Relaxed structures from a DFT study of these cases:
- N on Si's site with added H near the interface of pseudomorphic Si0.75Ge0.25 on Si(001)
- N on Si's site near the interface of pseudomorphic Si0.75Ge0.25 on Si(001)

They can include metastable forms and reference structures, such as a clean host or a free molecule. Learned potentials proposed many of the starting structures, and made any amorphous part.

A periodic cell (Ge30HNSi209), relaxed in r2SCAN:
241
Lattice="12.174 0 0 0 12.174 0 0 0 32.9198" pbc="T T T"
Si 7.917 0.592 0.697
Si 11.565 1.845 0.7
Si 3.04 3.023 0.717
Si 6.683 4.278 0.696
Ge 10.346 5.466 0.722
Si 1.832 6.677 0.713
Si 5.474 7.917 0.711
Ge 9.124 9.128 0.721
Ge 0.631 10.302 0.698
Si 4.273 11.557 0.723
Ge 0.016 0.015 2.099
Si 3.662 1.204 2.091
Ge 7.312 2.433 2.095
Si 10.968 3.619 2.115
Si 2.409 4.839 2.068
Si 6.11 6.098 2.063
Si 9.755 7.299 2.127
Si 1.235 8.47 2.115
Si 4.866 9.727 2.096
Si 8.478 10.969 2.099
Ge 4.255 5.475 3.445
Si 7.919 6.69 3.448
Si 1.869 0.591 3.48
Si 5.475 1.777 3.475
Si 9.166 3.009 3.494
Si 0.606 4.255 3.467
Si 11.588 7.877 3.485
Si 3.05 9.115 3.473
Si 6.682 10.332 3.477
Ge 10.314 11.549 3.512
Si 3.62 7.294 4.848
Si 7.311 8.49 4.809
Si 10.985 9.688 4.844
Si 2.479 10.949 4.834
Si 9.724 1.219 4.915
Ge 1.214 2.415 4.88
Ge 4.875 3.605 4.888
Ge 8.54 4.859 4.87
Si 0.009 6.054 4.865
Si 6.095 12.153 4.856
Si 1.832 6.645 6.229
Ge 5.49 7.848 6.214
Ge 9.157 9.041 6.225
Ge 0.64 10.333 6.234
Si 4.271 11.582 6.22
Si 7.894 0.6 6.25
Si 11.543 1.803 6.287
Si 3.038 3.02 6.296
Si 6.715 4.223 6.276
Si 10.392 5.44 6.271
Si 3.664 1.195 7.634
Si 7.312 2.409 7.637
Si 2.44 4.845 7.639
Si 6.09 6.021 7.643
Si 1.219 8.452 7.59
Ge 4.89 9.741 7.612
Ge 8.544 10.923 7.64
Si 0.023 12.171 7.645
Si 10.968 3.628 7.662
Si 9.747 7.214 7.658
Si 1.845 0.602 9.012
Si 5.486 1.818 8.995
Si 9.133 3.002 9.016
Si 0.631 4.235 9.026
Si 4.273 5.404 9.008
Si 7.914 6.612 8.998
Ge 11.597 7.863 9.047
Ge 3.014 9.08 9.004
Si 6.713 10.278 9.029
Si 10.407 11.526 9.015
Si 9.774 1.165 10.345
Si 1.271 2.432 10.393
Si 4.878 3.607 10.406
Si 8.489 4.814 10.384
Ge 3.668 7.216 10.438
Ge 7.297 8.424 10.442
Si 10.971 9.724 10.423
Si 2.374 10.922 10.355
Ge 6.131 12.146 10.365
Si 0.081 6.025 10.453
Si 8.002 0.551 11.732
Ge 4.229 11.479 11.714
Ge 11.596 1.774 11.761
Si 3.069 3.021 11.803
Si 6.692 4.21 11.791
Ge 10.334 5.48 11.75
Si 9.151 9.117 11.784
Si 0.621 10.311 11.787
Si 1.884 6.601 11.892
Si 5.476 7.749 11.885
Si 7.391 2.361 13.05
Si 3.623 1.132 13.079
Si 1.25 8.492 13.147
Si 8.555 10.931 13.149
Ge 10.945 3.637 13.196
Si 9.706 7.307 13.151
Ge 4.888 9.655 13.187
Si 0.036 12.123 13.18
Si 2.548 4.787 13.311
Si 6.049 5.921 13.314
Ge 5.566 1.595 14.331
Si 1.865 0.585 14.521
Si 9.065 3.051 14.537
Si 0.632 4.255 14.534
Si 7.907 6.675 14.531
Ge 11.548 7.938 14.523
Si 6.757 10.29 14.532
Si 10.366 11.554 14.518
Si 3.021 9.104 14.562
Si 4.306 5.331 14.918
H 5.204 2.796 15.181
Ge 9.777 1.241 15.907
Ge 1.398 2.492 15.919
Si 8.329 4.831 15.903
Ge 12.121 6.056 15.944
Si 7.307 8.488 15.91
Si 10.945 9.776 15.926
Si 2.449 10.956 15.907
Si 6.139 12.082 15.884
Si 3.618 7.321 15.963
N 4.668 4.274 16.381
Si 3.316 3.359 17.204
Si 6.314 4.365 17.183
Si 4.277 11.62 17.247
Si 7.89 0.638 17.272
Si 11.649 1.889 17.292
Si 10.2 5.451 17.281
Si 1.789 6.748 17.331
Si 5.451 7.982 17.291
Si 9.113 9.154 17.273
Si 0.605 10.396 17.272
Si 3.726 1.369 18.525
Si 7.17 2.518 18.524
Si 0.011 0.049 18.636
Si 10.926 3.68 18.637
Si 9.71 7.325 18.634
Si 4.858 9.813 18.645
Si 8.507 10.992 18.637
Si 2.42 4.946 18.682
Si 6.041 6.166 18.666
Si 1.193 8.585 18.656
Si 1.869 0.717 19.916
Si 9.043 3.09 19.92
Si 5.474 1.861 20.006
Si 0.577 4.303 20
Si 4.236 5.553 20.043
Si 7.893 6.736 20.006
Si 11.539 7.948 19.995
Si 3.034 9.189 20.001
Si 6.688 10.39 20.009
Si 10.34 11.608 19.985
Si 9.685 1.269 21.313
Si 1.206 2.477 21.341
Si 8.5 4.897 21.343
Si 2.442 11.048 21.317
Si 6.08 0.039 21.367
Si 4.855 3.696 21.361
Si 12.16 6.132 21.361
Si 3.632 7.374 21.39
Si 7.287 8.561 21.368
Si 10.937 9.781 21.352
Si 7.904 0.643 22.721
Si 11.532 1.866 22.679
Si 3.026 3.084 22.716
Si 6.684 4.292 22.721
Si 10.33 5.505 22.709
Si 1.806 6.742 22.73
Si 5.468 7.957 22.738
Si 9.119 9.167 22.722
Si 0.607 10.409 22.684
Si 4.25 11.609 22.719
Si 12.147 0.043 24.057
Si 3.637 1.257 24.08
Si 7.294 2.466 24.083
Si 10.946 3.681 24.069
Si 2.422 4.907 24.081
Si 6.078 6.119 24.085
Si 9.727 7.332 24.075
Si 1.204 8.58 24.07
Si 4.857 9.783 24.089
Si 8.511 10.99 24.085
Si 1.804 0.641 25.429
Si 5.467 1.853 25.442
Si 9.125 3.067 25.44
Si 0.597 4.287 25.438
Si 4.252 5.504 25.443
Si 7.907 6.72 25.444
Si 11.556 7.947 25.433
Si 3.031 9.164 25.442
Si 6.686 10.379 25.448
Si 10.34 11.593 25.441
Si 6.075 0.027 26.809
Si 9.732 1.242 26.808
Si 1.207 2.461 26.803
Si 4.861 3.675 26.805
Si 8.515 4.889 26.805
Si 12.166 6.116 26.798
Si 3.642 7.331 26.8
Si 7.297 8.546 26.804
Si 10.947 9.764 26.804
Si 2.419 10.989 26.799
Si 7.905 0.626 28.168
Si 11.562 1.845 28.171
Si 3.039 3.06 28.166
Si 6.689 4.273 28.168
Si 10.343 5.493 28.164
Si 1.821 6.713 28.163
Si 5.472 7.927 28.161
Si 9.124 9.149 28.168
Si 0.603 10.364 28.165
Si 4.248 11.585 28.166
Si -0.001 0.014 29.529
Si 3.646 1.234 29.534
Si 7.295 2.446 29.535
Si 10.953 3.668 29.536
Si 2.432 4.885 29.527
Si 6.075 6.097 29.526
Si 9.73 7.314 29.524
Si 1.216 8.537 29.528
Si 4.865 9.75 29.521
Si 8.515 10.973 29.532
Si 1.826 0.613 30.897
Si 5.473 1.831 30.904
Si 9.124 3.045 30.895
Si 0.615 4.268 30.894
Si 4.255 5.484 30.898
Si 7.902 6.701 30.885
Si 11.562 7.912 30.881
Si 3.051 9.13 30.89
Si 6.688 10.355 30.889
Si 10.349 11.577 30.889
Si 8.495 4.868 32.243
Si 7.276 8.518 32.245
Si 10.953 9.737 32.226
Si 2.472 10.961 32.247
Si 6.086 -0.001 32.264
Si 9.741 1.22 32.264
Si 1.218 2.438 32.26
Si 4.856 3.655 32.268
Si 0.018 6.098 32.25
Si 3.65 7.305 32.269

A periodic cell (Ge30HNSi209, charge +1, net moment 1 μB), relaxed in r2SCAN:
241
Lattice="12.174 0 0 0 12.174 0 0 0 32.9198" pbc="T T T"
Si 7.919 0.602 0.692
Si 11.568 1.859 0.697
Si 3.042 3.035 0.713
Si 6.684 4.29 0.694
Ge 10.347 5.479 0.717
Si 1.833 6.688 0.711
Si 5.473 7.929 0.709
Ge 9.125 9.139 0.717
Ge 0.632 10.313 0.693
Si 4.274 11.567 0.719
Ge 0.022 0.031 2.091
Si 3.668 1.22 2.084
Ge 7.319 2.448 2.087
Si 10.979 3.641 2.111
Si 2.416 4.856 2.064
Si 6.114 6.114 2.06
Si 9.759 7.315 2.123
Si 1.239 8.486 2.111
Si 4.868 9.742 2.093
Si 8.483 10.983 2.092
Ge 4.258 5.503 3.443
Si 7.921 6.716 3.443
Si 1.874 0.615 3.472
Si 5.48 1.802 3.465
Si 9.174 3.036 3.481
Si 0.615 4.285 3.466
Si 11.591 7.902 3.481
Si 3.05 9.141 3.47
Si 6.684 10.356 3.469
Ge 10.318 11.574 3.501
Si 6.103 0.008 4.845
Si 3.627 7.326 4.846
Si 7.315 8.523 4.803
Si 10.988 9.718 4.835
Si 2.48 10.98 4.831
Si 9.738 1.252 4.897
Ge 1.226 2.443 4.871
Ge 4.884 3.633 4.879
Ge 8.548 4.886 4.858
Si 0.023 6.09 4.865
Si 7.905 0.647 6.225
Si 1.842 6.699 6.239
Ge 5.495 7.891 6.21
Ge 9.159 9.085 6.217
Ge 0.635 10.374 6.23
Si 4.277 11.62 6.208
Si 11.555 1.834 6.274
Si 3.047 3.058 6.286
Si 6.723 4.26 6.265
Si 10.401 5.474 6.255
Si 0.021 0.036 7.647
Si 3.674 1.234 7.623
Si 7.324 2.446 7.622
Si 10.981 3.662 7.64
Si 2.45 4.887 7.628
Si 6.103 6.062 7.628
Si 9.761 7.255 7.635
Si 1.234 8.518 7.604
Ge 4.899 9.791 7.608
Ge 8.559 10.986 7.619
Si 1.856 0.639 8.996
Si 5.496 1.864 8.982
Si 9.149 3.039 8.993
Si 0.636 4.276 9.006
Si 4.284 5.457 8.991
Si 7.931 6.661 8.974
Ge 11.598 7.912 9.034
Ge 3.031 9.17 9.027
Si 6.729 10.366 9.003
Si 10.4 11.58 9.026
Si 8.526 4.858 10.347
Ge 6.133 0.038 10.38
Si 9.761 1.224 10.364
Si 1.268 2.461 10.358
Si 4.893 3.657 10.382
Si 0.087 6.069 10.425
Ge 3.679 7.277 10.415
Ge 7.348 8.518 10.372
Si 10.982 9.771 10.418
Si 2.408 11.021 10.41
Ge 11.615 1.797 11.748
Si 3.062 3.068 11.749
Si 6.719 4.286 11.739
Ge 10.353 5.518 11.738
Si 7.976 0.625 11.773
Si 5.517 7.915 11.774
Si 9.161 9.176 11.781
Si 0.637 10.34 11.782
Ge 4.262 11.621 11.815
Si 1.887 6.645 11.859
Si 7.378 2.476 13.095
Si 6.128 6.112 13.128
Si 9.73 7.353 13.133
Si 1.268 8.512 13.135
Si 3.6 1.308 13.196
Ge 10.995 3.667 13.169
Si 2.546 4.808 13.24
Ge 4.891 9.722 13.195
Si 8.543 10.986 13.157
Si 0.026 12.133 13.166
Si 1.836 0.545 14.541
Ge 5.515 1.933 14.536
Si 9.13 3.098 14.536
Si 0.677 4.24 14.538
Si 7.931 6.75 14.514
Ge 11.576 7.947 14.513
Si 6.721 10.425 14.546
Si 10.366 11.564 14.522
Si 4.447 5.345 14.613
Si 3.058 9.031 14.56
H 6.351 4.155 14.813
N 5.549 3.981 15.432
Ge 9.716 1.229 15.905
Ge 1.222 2.39 15.929
Si 8.544 4.929 15.902
Ge 0.033 6.066 15.922
Si 3.704 7.194 15.937
Si 7.308 8.57 15.9
Si 10.951 9.771 15.922
Si 2.448 10.889 15.905
Si 6.061 0.047 15.968
Si 6.577 4.27 17.054
Si 7.887 0.599 17.308
Si 11.54 1.82 17.328
Si 10.345 5.478 17.302
Si 1.863 6.684 17.315
Si 5.485 7.941 17.266
Si 9.129 9.139 17.274
Si 0.607 10.348 17.277
Si 4.231 11.556 17.287
Si 2.978 3.01 17.392
Si 7.191 2.466 18.54
Si 6.018 6.048 18.552
Si 9.723 7.307 18.637
Si 1.213 8.52 18.641
Si 4.854 9.74 18.646
Si 3.628 1.187 18.674
Si 10.923 3.651 18.658
Si 2.406 4.861 18.684
Si 8.504 10.944 18.654
Si 12.16 12.16 18.655
Si 9.043 3.061 19.946
Si 7.871 6.65 19.943
Si 1.792 0.597 20.029
Si 5.454 1.821 20.001
Si 0.565 4.256 20.031
Si 4.244 5.473 20.005
Si 11.552 7.91 20
Si 3.028 9.132 20.009
Si 6.677 10.338 20.007
Si 10.327 11.557 20.007
Si 9.686 1.23 21.325
Si 8.488 4.865 21.349
Si 7.273 8.485 21.332
Si 1.192 2.432 21.377
Si 4.852 3.648 21.365
Si 12.149 6.093 21.376
Si 3.638 7.302 21.364
Si 10.938 9.731 21.365
Si 2.417 10.947 21.38
Si 6.076 12.171 21.362
Si 7.896 0.603 22.722
Si 11.518 1.831 22.707
Si 3.024 3.044 22.727
Si 6.676 4.256 22.726
Si 10.316 5.474 22.719
Si 1.81 6.695 22.726
Si 5.462 7.906 22.723
Si 9.103 9.105 22.704
Si 0.585 10.342 22.732
Si 4.247 11.568 22.725
Si 12.142 0.004 24.074
Si 3.636 1.219 24.086
Si 7.29 2.429 24.085
Si 10.932 3.652 24.082
Si 2.418 4.87 24.088
Si 6.071 6.082 24.087
Si 9.717 7.297 24.084
Si 1.202 8.518 24.091
Si 4.859 9.738 24.081
Si 8.504 10.941 24.071
Si 1.802 0.613 25.437
Si 5.464 1.824 25.446
Si 9.113 3.039 25.448
Si 0.59 4.26 25.443
Si 4.246 5.477 25.448
Si 7.897 6.69 25.45
Si 11.547 7.907 25.445
Si 3.032 9.132 25.443
Si 6.683 10.345 25.444
Si 10.327 11.556 25.441
Si 9.726 1.212 26.807
Si 1.204 2.437 26.806
Si 4.859 3.651 26.807
Si 8.508 4.864 26.811
Si 12.16 6.085 26.809
Si 3.642 7.307 26.805
Si 7.296 8.521 26.807
Si 10.946 9.736 26.806
Si 2.421 10.962 26.799
Si 6.075 12.172 26.806
Si 7.9 0.607 28.169
Si 11.556 1.826 28.169
Si 3.035 3.045 28.167
Si 6.683 4.257 28.172
Si 10.336 5.473 28.17
Si 1.818 6.698 28.166
Si 5.47 7.911 28.164
Si 9.122 9.131 28.17
Si 0.602 10.348 28.164
Si 4.247 11.568 28.166
Si 0.001 0.001 29.527
Si 3.648 1.222 29.532
Si 7.294 2.432 29.535
Si 10.951 3.652 29.537
Si 2.432 4.875 29.527
Si 6.075 6.086 29.529
Si 9.729 7.302 29.527
Si 1.216 8.526 29.528
Si 4.866 9.739 29.521
Si 8.517 10.96 29.532
Si 1.825 0.61 30.894
Si 5.471 1.828 30.903
Si 9.122 3.04 30.895
Si 0.612 4.265 30.891
Si 4.253 5.482 30.899
Si 7.9 6.698 30.886
Si 11.561 7.91 30.879
Si 3.05 9.127 30.889
Si 6.688 10.351 30.889
Si 10.349 11.575 30.887
Si 8.497 4.869 32.242
Si 0.02 6.1 32.247
Si 7.277 8.519 32.245
Si 10.955 9.738 32.224
Si 2.475 10.963 32.243
Si 6.089 0 32.261
Si 9.745 1.221 32.263
Si 1.222 2.44 32.256
Si 4.859 3.657 32.266
Si 3.651 7.308 32.268

A periodic cell (Ge30HNSi209, charge +2), relaxed in r2SCAN:
241
Lattice="12.174 0 0 0 12.174 0 0 0 32.9198" pbc="T T T"
Si 7.92 0.605 0.689
Si 11.569 1.861 0.695
Si 3.043 3.038 0.712
Si 6.686 4.293 0.692
Ge 10.35 5.482 0.715
Si 1.835 6.691 0.709
Si 5.476 7.931 0.708
Ge 9.127 9.141 0.716
Ge 0.635 10.316 0.692
Si 4.275 11.57 0.717
Ge 0.022 0.033 2.09
Si 3.667 1.222 2.083
Ge 7.319 2.45 2.086
Si 10.979 3.643 2.11
Si 2.417 4.858 2.064
Si 6.116 6.116 2.06
Si 9.761 7.316 2.122
Si 1.24 8.488 2.11
Si 4.869 9.744 2.091
Si 8.483 10.985 2.091
Ge 4.259 5.504 3.441
Si 7.923 6.718 3.442
Si 1.873 0.616 3.47
Si 5.479 1.803 3.463
Si 9.173 3.037 3.479
Si 0.616 4.286 3.464
Si 11.592 7.903 3.479
Si 3.052 9.143 3.469
Si 6.684 10.358 3.467
Ge 10.318 11.576 3.499
Si 6.101 0.009 4.843
Si 3.627 7.327 4.845
Si 7.316 8.524 4.802
Si 10.988 9.719 4.834
Si 2.479 10.981 4.83
Si 9.735 1.252 4.897
Ge 1.223 2.443 4.871
Ge 4.883 3.634 4.878
Ge 8.547 4.887 4.857
Si 0.024 6.091 4.864
Si 7.903 0.646 6.224
Si 1.842 6.698 6.237
Ge 5.495 7.891 6.208
Ge 9.159 9.085 6.216
Ge 0.634 10.374 6.229
Si 4.275 11.62 6.206
Si 11.552 1.833 6.273
Si 3.045 3.057 6.283
Si 6.722 4.259 6.262
Si 10.4 5.474 6.252
Si 0.018 0.035 7.646
Si 3.671 1.233 7.621
Si 7.321 2.445 7.62
Si 10.977 3.662 7.639
Si 2.449 4.886 7.626
Si 6.101 6.062 7.626
Si 9.76 7.254 7.633
Si 1.233 8.518 7.602
Ge 4.899 9.791 7.605
Ge 8.557 10.986 7.618
Si 1.853 0.636 8.994
Si 5.494 1.862 8.979
Si 9.145 3.037 8.992
Si 0.633 4.275 9.002
Si 4.282 5.455 8.989
Si 7.928 6.658 8.972
Ge 11.596 7.91 9.03
Ge 3.031 9.168 9.024
Si 6.728 10.363 9.001
Si 10.397 11.578 9.025
Si 8.52 4.855 10.346
Ge 6.132 0.037 10.376
Si 9.757 1.222 10.362
Si 1.264 2.46 10.354
Si 4.891 3.655 10.378
Si 0.087 6.067 10.42
Ge 3.678 7.276 10.411
Ge 7.346 8.516 10.37
Si 10.979 9.767 10.415
Si 2.406 11.019 10.405
Ge 11.612 1.794 11.745
Si 3.059 3.066 11.744
Si 6.713 4.282 11.741
Ge 10.349 5.517 11.732
Si 7.974 0.622 11.771
Si 5.514 7.912 11.772
Si 9.158 9.172 11.779
Si 0.635 10.335 11.776
Ge 4.263 11.616 11.809
Si 1.885 6.643 11.854
Si 7.37 2.47 13.095
Si 6.121 6.11 13.128
Si 9.725 7.347 13.13
Si 1.265 8.509 13.131
Si 3.597 1.303 13.187
Ge 10.984 3.665 13.161
Si 2.543 4.804 13.234
Ge 4.89 9.72 13.192
Si 8.542 10.983 13.155
Si 0.021 12.126 13.158
Si 1.837 0.528 14.529
Ge 5.506 1.921 14.536
Si 9.12 3.097 14.535
Si 0.664 4.25 14.528
Si 7.923 6.745 14.515
Ge 11.571 7.946 14.508
Si 6.721 10.42 14.542
Si 10.366 11.558 14.518
Si 4.439 5.344 14.616
Si 3.057 9.027 14.554
H 6.33 4.144 14.829
N 5.529 3.981 15.453
Ge 9.717 1.227 15.894
Ge 1.21 2.382 15.892
Si 8.542 4.927 15.905
Ge 0.026 6.067 15.921
Si 3.703 7.196 15.937
Si 7.308 8.567 15.899
Si 10.949 9.767 15.92
Si 2.447 10.881 15.902
Si 6.067 0.041 15.965
Si 6.575 4.272 17.06
Si 7.891 0.597 17.31
Si 11.533 1.816 17.337
Si 10.341 5.48 17.302
Si 1.856 6.689 17.308
Si 5.485 7.94 17.264
Si 9.129 9.136 17.272
Si 0.608 10.341 17.274
Si 4.235 11.542 17.279
Si 2.848 2.962 17.473
Si 7.195 2.462 18.54
Si 6.019 6.052 18.555
Si 9.723 7.308 18.639
Si 1.213 8.52 18.645
Si 4.859 9.735 18.649
Si 12.165 12.153 18.65
Si 3.651 1.168 18.676
Si 10.923 3.653 18.656
Si 2.408 4.878 18.691
Si 8.508 10.942 18.652
Si 7.872 6.652 19.945
Si 1.782 0.6 20.035
Si 5.464 1.825 20.013
Si 9.041 3.061 19.95
Si 0.553 4.249 20.044
Si 4.252 5.474 20.014
Si 11.552 7.912 20
Si 3.031 9.13 20.009
Si 6.682 10.339 20.007
Si 10.327 11.558 20.009
Si 9.693 1.232 21.325
Si 7.277 8.487 21.334
Si 1.198 2.433 21.384
Si 4.854 3.648 21.372
Si 8.491 4.868 21.35
Si 12.152 6.099 21.38
Si 3.639 7.304 21.369
Si 10.943 9.733 21.366
Si 2.429 10.946 21.381
Si 6.082 12.168 21.366
Si 7.9 0.605 22.726
Si 11.518 1.831 22.715
Si 3.028 3.046 22.737
Si 6.68 4.257 22.731
Si 10.317 5.472 22.722
Si 1.813 6.697 22.731
Si 5.466 7.908 22.725
Si 9.106 9.108 22.706
Si 0.587 10.349 22.731
Si 4.253 11.57 22.731
Si 12.148 0.006 24.078
Si 3.64 1.219 24.091
Si 7.295 2.43 24.088
Si 10.937 3.655 24.086
Si 2.421 4.872 24.094
Si 6.074 6.085 24.09
Si 9.723 7.3 24.085
Si 1.21 8.524 24.091
Si 4.864 9.738 24.084
Si 8.511 10.942 24.073
Si 1.806 0.615 25.442
Si 0.593 4.263 25.448
Si 11.552 7.913 25.444
Si 3.036 9.136 25.446
Si 6.687 10.348 25.445
Si 10.33 11.558 25.444
Si 5.467 1.827 25.45
Si 9.116 3.041 25.453
Si 4.25 5.479 25.451
Si 7.902 6.693 25.451
Si 6.08 0 26.807
Si 9.73 1.213 26.809
Si 1.208 2.439 26.809
Si 4.863 3.653 26.809
Si 8.512 4.867 26.813
Si 12.166 6.089 26.81
Si 3.646 7.309 26.806
Si 7.301 8.523 26.808
Si 10.951 9.739 26.808
Si 2.426 10.964 26.802
Si 7.902 0.61 28.17
Si 11.558 1.828 28.171
Si 3.037 3.048 28.169
Si 6.686 4.261 28.174
Si 10.34 5.478 28.17
Si 1.822 6.702 28.167
Si 5.475 7.914 28.164
Si 9.126 9.135 28.17
Si 0.605 10.351 28.166
Si 4.251 11.571 28.167
Si 0.004 0.003 29.528
Si 3.651 1.225 29.533
Si 7.297 2.434 29.535
Si 10.955 3.655 29.536
Si 2.436 4.877 29.528
Si 6.079 6.089 29.53
Si 9.733 7.305 29.527
Si 1.221 8.529 29.528
Si 4.871 9.741 29.521
Si 8.52 10.962 29.532
Si 1.827 0.613 30.894
Si 5.473 1.832 30.902
Si 9.124 3.045 30.893
Si 0.615 4.269 30.89
Si 4.256 5.485 30.898
Si 7.904 6.702 30.885
Si 11.565 7.913 30.878
Si 3.054 9.13 30.888
Si 6.69 10.354 30.887
Si 10.351 11.578 30.887
Si 8.5 4.872 32.241
Si 0.023 6.102 32.246
Si 7.28 8.522 32.244
Si 10.958 9.741 32.223
Si 2.478 10.966 32.242
Si 6.09 0.002 32.26
Si 9.747 1.224 32.261
Si 1.224 2.442 32.256
Si 4.861 3.659 32.266
Si 3.654 7.31 32.267
